Simulation summary

With PBEsol on HSE06 geometries, we obtain for the hydrogen interstitial (Hᵢ) in 4H-SiC (4H polytype, charge 0, spin 1/2, about C3v symmetry, nucleus: Si with 4 C at 1.88 to 1.89 Å, 3.95 Å from the atom with the most spin, mean of 3 alike) (remark: this charge is never the stable one; the isotropic part lacks core polarization) an isotropic ²⁹Si hyperfine coupling a of -30.4 MHz and an axial ²⁹Si hyperfine coupling b (A∥ = a + 2b) of -3.29 MHz.
With PBEsol on HSE06 geometries, we obtain for a nitrogen substitutional (N_Si) in Si-I (charge 0, spin 1/2, about C3v symmetry, nucleus: Si with 4 Si at 2.35 Å, 3.73 Å from the atom with the most spin, mean of 3 alike) (remark: the isotropic part lacks core polarization) an isotropic ²⁹Si hyperfine coupling a of -25.9 MHz and an axial ²⁹Si hyperfine coupling b (A∥ = a + 2b) of -3.69 MHz.